r2SCAN+U run on YMoO3 (space group Pnma, orthorhombic), gap: HSE06, wavelength: 589, thickness: 500 finished: calculated Kane parameter E_p for the transition across the lowest direct bandgap = 0.16 eV
r2SCAN meta-GGA run on CaB2C6 (space group Fmm2), gap: HSE06, wavelength: 589, thickness: 500 finished: calculated Kane parameter E_p for the transition across the lowest direct bandgap = 3.41 eV
r2SCAN meta-GGA run on perovskite calcium hafnate, gap: HSE06, wavelength: 257, thickness: 500 finished: calculated Kane parameter E_p for the transition across the lowest direct bandgap = 0.59 eV
r2SCAN+U run on HfV2O6 (space group Pbcn, orthorhombic), gap: HSE06, wavelength: 589, thickness: 500 finished: calculated Kane parameter E_p for the transition across the lowest direct bandgap = 0.00 eV
r2SCAN meta-GGA run on Ag2SiS3 (space group Cmc2_1, orthorhombic), gap: HSE06, wavelength: 589, thickness: 500 finished: calculated Kane parameter E_p for the transition across the lowest direct bandgap = 4.32 eV
r2SCAN meta-GGA run on Mg6GeO8 (space group Fm-3m, cubic), gap: G0W0, wavelength: 150, thickness: 500 finished: calculated Kane parameter E_p for the transition across the lowest direct bandgap = 9.44 eV
r2SCAN meta-GGA run on CaAl2Se2S2 (space group Cccm, orthorhombic), gap: HSE06, wavelength: 589, thickness: 500 finished: calculated Kane parameter E_p for the transition across the lowest direct bandgap = 0.00 eV
r2SCAN+rVV10 run on Ag3AsS4 (silver thioarsenate) (space group Pmn2_1, orthorhombic), gap: HSE06, wavelength: 589, thickness: 500 finished: calculated Kane parameter E_p for the transition across the lowest direct bandgap = 1.14 eV
r2SCAN meta-GGA run on Rb2LiSbCl6 (space group Fm-3m, cubic), gap: G0W0, wavelength: 589, thickness: 500 finished: calculated Kane parameter E_p for the transition across the lowest direct bandgap = 1.61 eV
r2SCAN meta-GGA run on wolframite-type scandium tantalate, gap: HSE06, wavelength: 265, thickness: 500 finished: calculated Kane parameter E_p for the transition across the lowest direct bandgap = 0.33 eV
r2SCAN meta-GGA run on xenotime YPO4 (space group I41/amd), gap: HSE06, wavelength: 589, thickness: 500 finished: calculated Kane parameter E_p for the transition across the lowest direct bandgap = 0.58 eV